tetragonal Co₅Ni₄Pt₄ in #87 by r²SCAN → mean atoms-in-molecules (AIM) basin volume for Co 10.1 Å³, mean atoms-in-molecules (AIM) basin volume for Ni 10.6 Å³, mean atoms-in-molecules (AIM) basin volume for Pt 16.8 Å³
monoclinic Ba₂In₃Ge in #8 by r²SCAN → lightness (L*) 77, CIELAB red-green coordinate a* 0.00, yellowness (b*) -3, CIE 1976 a,b chroma 3